DFT results

With r2SCAN+rVV10, we obtain for an Cr adatom on suspended graphene with a double vacancy in which 4 of the edge carbons are substituted by O (at the site where it adsorbs) a QB(Cr) of 0.88 e and a nearest-neighbor Cr–O distance of 2.13 Å.
With r2SCAN+rVV10, we obtain for the reaction Si-O + H2O → Si-OH + H-O of one molecule with one Si-O bond in SiOₓ glass (x = 1.5, simulated as Si44O66) (for one representative 1.63 Å Si–O bond, attacked Si coordinated by 4 O, leaving O by 2 Si, Si–O–Si angle 156°) (remark: this method missed its lab check on reaction energies; the glass is a bond-switching model) an overall reaction energy from the free gas molecule and guest-free glass to the product (negative if downhill) of 0.39 eV.
With PBEsol ΔSCF on r2SCAN+rVV10 geometries, we obtain for a C atom (bonded to H and 2 O) of intact adsorbed HCOOH on HfO2(-111) (monoclinic, fluorinated, F coverage 18.3 nm⁻²) (coverage = 0.76/nm2) (remark: not checked against measurements; the surface is metastable, as it has a lower form; a bond of the surface opens; less sure, as electrons probably drifted into a level that the hole pulls down) a C 1s binding energy shift vs. gaseous HCOOH (reference C bonded to H and 2 O) of 0.63 eV.
With PBEsol on r2SCAN+rVV10 geometries, we obtain for perovskite-phase SrHfO3 with Ta occupying 1 of the Hf sites and N occupying 1 of the O sites in 8 formula units (most favorable arrangement found, cell and ions relaxed, space group P1, referred to pseudo-cubic axes a ≤ b ≤ c) (remark: not checked against measurements) a mean Born dynamical charge of nitrogen in the a direction of -2.00 e, a ⟨Z*bb⟩ of N of -2.01 e and a site-averaged BEC of N along c of -5.74 e.
Calculations on a free pair of neutral magnesium and gallium atoms (lowest state found, referenced to the free atoms) with scalar-relativistic ωB97M-V (remark: not checked against measurements) yield an interaction energy ΔE_int at 0.2 Å of 7115.0 eV, an interaction energy ΔE_int at 0.25 Å of 4519.5 eV, an interaction energy ΔE_int at 0.3 Å of 2957.1 eV, an interaction energy ΔE_int at 0.35 Å of 2004.9 eV, an interaction energy ΔE_int at 0.4 Å of 1401.0 eV and an interaction energy ΔE_int at 0.45 Å of 1006.4 eV.
Calculations on trigonal Cu3P (cuprous phosphide) (space group P-3m1) (relaxed using the r2SCAN functional) with PBEsol + Boltzmann transport with a constant relaxation time (remark: the same calculation in r2SCAN missed its lab check on Hall coefficients for a constant mean free path; the lattice has imaginary phonons at 295 K in one or more functionals; a component's sign depends on the scattering that is assumed) yield an ordinary Hall coefficient R0 at 295 K in a weak field parallel to a (negative for electron-like carriers) of -0.369 ×10⁻¹⁰ m³/C, a 295 K low-field ordinary Hall coefficient (B along c, electrons negative, holes positive) of 1.61 ×10⁻¹⁰ m³/C and an orientation-averaged normal Hall coefficient at 295 K (low field, negative for n-type conduction) of 0.292 ×10⁻¹⁰ m³/C.
Calculations on an In atom (bonded to 5 O; 3.50 Å from the defect) at an O vacancy holding one H (charge +1; as H on metal; the missing O was bonded to 4 In; nearest metals In at 2.0 Å, In at 2.1 Å, In at 2.2 Å, In at 2.8 Å and In at 3.7 Å) in amorphous In-Ga-Zn oxide (In:Ga:Zn = 4:1:1) with LAK on r2SCAN geometries (remark: such values missed their lab check, which had only other elements; a learned potential made the glass) yield a ¹¹⁵In quadrupole coupling C_Q (eQV_zz/h) of 155 MHz.
With r2SCAN ΔSCF, we obtain for an O atom (bonded to 2 Al at 1.81 Å and 1 W at 2.12 Å; 2.1 Å into the amorphous Al2O3 from the electrode's outer plane) in a stack of amorphous Al2O3 MIM capacitor with W(110) electrodes (remark: atoms' shifts narrowly missed their lab check; one small model of the interface; the stack has a lower, rebuilt form; the shift's zero is unsure by a few tenths of an eV) an O 1s XPS chemical shift referenced to the average binding energy of amorphous Al2O3 sites 3 to 5.5 Å from the metal of -1.55 eV.